First-principles data

Crystal  Case  Theory  Remark  Result
TiH(CH3)Cl2_ad → Ti(CH3)Cl2_ad + H_ad on Al-terminated γ-TiAl (110)  -  optB88-vdW//rev-vdW-DF2  the same calculation in rev-vdW-DF2 missed its lab check  activation barrier from the adsorbed reactant 0.55 eV
dissociation of adsorbed N2H4 to adsorbed NH2NH and H on Ru(0001) with 2.5 preadsorbed acetylacetonate ligands per nm²  1.59 nm² cell, acac: acetylacetonate  optB88-vdW//rev-vdW-DF2  the same calculation in rev-vdW-DF2 missed its lab check on clean surfaces' barriers; the barrier may be too high, as the path starts above the reactants' lowest state  activation barrier from the adsorbed reactant 1.29 eV; reverse activation barrier from the separately adsorbed products 1.07 eV
the reaction SiIN(CH3)2* → N(CH3)2* + SiI* on Si-terminated TaSi2(10-12)  -  optB88-vdW//rev-vdW-DF2  the same calculation in rev-vdW-DF2 missed its lab check  activation barrier from the adsorbed reactant 0.45 eV
the reaction HfN* → Hf* + N* on Hf/N-terminated HfN(100)  -  RPBE//rev-vdW-DF2  the program warned about an electronic state  activation barrier from the adsorbed reactant 3.19 eV
CH3N(C)CH2CH2NC* dissociation to CH3N(C)CH2CHNC* + H* on the CoAl(110) surface exposing both Al and Co  -  optB88-vdW//rev-vdW-DF2  the same calculation in rev-vdW-DF2 missed its lab check  activation barrier from the adsorbed reactant 1.41 eV
dissociation of adsorbed Al(N(CH3)2)Br2 into adsorbed AlBr2 and adsorbed N(CH3)2 on Al/Sc-terminated Al3Sc(111)  -  RPBE//rev-vdW-DF2  -  activation barrier from the adsorbed reactant 0.88 eV; energy of the transition state relative to the gas-phase reactant 0.08 eV
the reaction SiClI3* → SiI3* + Cl* on Co/Si-terminated CoSi(100)  -  r2SCAN+rVV10//rev-vdW-DF2  the same calculation in rev-vdW-DF2 missed its lab check; an adsorbate has partly split; the slab's lower magnetic state isn't used  activation barrier from the adsorbed reactant 1.22 eV
hydrogen loss from adsorbed SiH3Cl (SiH3Cl* → SiH2Cl* + H*) on the Ni/Si-terminated NiSi(010) slab with bulk axes b < a < c  -  RPBE//rev-vdW-DF2  -  activation barrier from the adsorbed reactant 0.16 eV; energy of the transition state relative to the gas-phase reactant -0.06 eV
AlH2F_ads → AlH2_ads + F_ads on aluminum-terminated Al3Ti(110)  -  r2SCAN+rVV10//rev-vdW-DF2  the same calculation in rev-vdW-DF2 missed its lab check  activation barrier from the adsorbed reactant 0.65 eV; energy of the transition state relative to the gas-phase reactant -1.46 eV
Al(CH3)Cl* → AlCl* + CH3* on Al-terminated RuAl(100)  -  RPBE//rev-vdW-DF2  -  activation barrier from the adsorbed reactant 0.78 eV
reaction Mo(C6H6)(CO)3* → Mo(cyclo[CCHCHCHCHCH])(CO)3* + H* on Mo(110) precovered with 11.4 O per nm²  cell cross-section 1.75 nm^2  rev-vdW-DF2  this method missed its lab check on clean surfaces' barriers; the layer rearranges into a higher form than its reference, and a lower one may exist; the layer has a lower arrangement that the search missed  activation barrier from the adsorbed reactant 1.84 eV
elementary step CCHC(O)CHCC* + * → CCHC(O)CHC* + C* on Rh(211)  -  RPBE//rev-vdW-DF2  -  activation barrier from the adsorbed reactant 0.98 eV
the reaction Mo(HCl)(NH)Cl4* → Mo(NH)Cl4* + HCl* on Mo/N-terminated β-Mo2N(001)  -  rev-vdW-DF2  this method missed its lab check  activation barrier from the adsorbed reactant 0.41 eV
Ir(211): P2* → 2 P*  -  rev-vdW-DF2  this method missed its lab check; a pose with a barely broken bond is lower  activation barrier from the adsorbed reactant 0.02 eV
dissociation of adsorbed SiClN(CH3)2 into adsorbed N(CH3)2 and SiCl on the Si-terminated C54 TiSi2(111) surface  -  rev-vdW-DF2  this method missed its lab check  activation barrier from the adsorbed reactant 0.54 eV
reaction C2H6* → 2 CH3* on Si-terminated tetragonal WSi2(112)  -  r2SCAN+rVV10//rev-vdW-DF2  the same calculation in rev-vdW-DF2 missed its lab check  activation barrier from the adsorbed reactant 2.01 eV; energy of the transition state relative to the gas-phase reactant 1.77 eV
the reaction CH2CHCH* → CH2CCH* + H* on Al/Rh-terminated RhAl(110)  -  optB88-vdW//rev-vdW-DF2  the same calculation in rev-vdW-DF2 missed its lab check  activation barrier from the adsorbed reactant 0.89 eV
MoCl* → Mo* + Cl* on Si-terminated tetragonal MoSi2(112)  -  optB88-vdW//rev-vdW-DF2  the same calculation in rev-vdW-DF2 missed its lab check  activation barrier from the adsorbed reactant 1.07 eV
the reaction NH2* → NH* + H* on Si-terminated PtSi(011) (axes b < a < c)  -  optB88-vdW//rev-vdW-DF2  the same calculation in rev-vdW-DF2 missed its lab check  activation barrier from the adsorbed reactant 1.90 eV
Co(CH3N(CH2)CH2CH2N(CH3)CH3)* → Co* + CH3N(CH2)CH2CH2N(CH3)CH3* on the Si-terminated CoSi2(111) surface  -  optB88-vdW//rev-vdW-DF2  the same calculation in rev-vdW-DF2 missed its lab check  activation barrier from the adsorbed reactant 0.92 eV
MoBr* → Mo* + Br* on Si-terminated Mo5Si3(110)  -  RPBE//rev-vdW-DF2  the barrier may be too low, as DFT didn't follow the whole path  activation barrier from the adsorbed reactant 1.15 eV
scission of SiCl3* into SiCl2* and Cl* on the (011) face of IrSi terminated by Si (axes b < a < c)  -  optB88-vdW//rev-vdW-DF2  the same calculation in rev-vdW-DF2 missed its lab check  activation barrier from the adsorbed reactant 0.02 eV
SiH2F* dissociation to SiH2* + F* on the Ti5Si3(0001) surface exposing both Si and Ti  -  rev-vdW-DF2  this method missed its lab check; the program warned about an electronic state; the barrier may be too low, as DFT didn't follow the whole path  activation barrier from the adsorbed reactant 0.42 eV
the reaction SiI3OC(CH3)(CHC(CH3)(O))* → SiI2OC(CH3)(CHC(CH3)(O))* + I* on Si-terminated NiSi2(111)  -  optB88-vdW//rev-vdW-DF2  the same calculation in rev-vdW-DF2 missed its lab check; a lower, chelated state may have been missed  activation barrier from the adsorbed reactant 0.48 eV
reaction SiFCH3* → CH3* + SiF* on Si-terminated MnP-type RhSi(011) (axes b < a < c)  -  r2SCAN+rVV10//rev-vdW-DF2  the same calculation in rev-vdW-DF2 missed its lab check  activation barrier from the adsorbed reactant 0.95 eV
reaction Ru(chd)(CO)3* → Ru(cyclo[CH2CHCHCHCHCH])(CO)3* + H* on Ru/Si-terminated CsCl-type RuSi(110)  chd: 1,3-cyclohexadiene  rev-vdW-DF2  this method missed its lab check; the barrier may be too low, as DFT didn't follow the whole path  activation barrier from the adsorbed reactant 0.89 eV; energy of the transition state relative to the gas-phase reactant 0.26 eV
reaction Al(iPr-amd)I* → AlI* + iPr-amd* on Al/Ni-terminated NiAl(110)  iPr-amd: N,N'-diisopropylacetamidinate  r2SCAN+rVV10//rev-vdW-DF2  the same calculation in rev-vdW-DF2 missed its lab check; a bond is so stretched that an adsorbate may be little more than its pieces; the saddle has no imaginary mode on a rigid slab; the barrier may be far too high, as the path may not begin at the reactant's lowest pose; DFT didn't follow the whole path  activation barrier from the adsorbed reactant 1.29 eV
reaction Si(CH3)(OC(CH3)(CHC(CH3)(O)))* → acac* + SiCH3* on Co(0001)  acac: acetylacetonate  optB88-vdW//rev-vdW-DF2  the same calculation in rev-vdW-DF2 missed its lab check  activation barrier from the adsorbed reactant 0.58 eV
elementary step CH3N(C)CH2CO* + * → CH3N(C)CH2* + CO* on Ni(111)  -  rev-vdW-DF2  this method missed its lab check  activation barrier from the adsorbed reactant 0.68 eV
BBB* ⟶ B2* + B* at the Ni-terminated (100) facet of δ-phase Ni2Si (lattice constants b < a < c)  -  r2SCAN+rVV10//rev-vdW-DF2  the same calculation in rev-vdW-DF2 missed its lab check; the saddle has no imaginary mode on a rigid slab; the surface itself rearranges  activation barrier from the adsorbed reactant 0.66 eV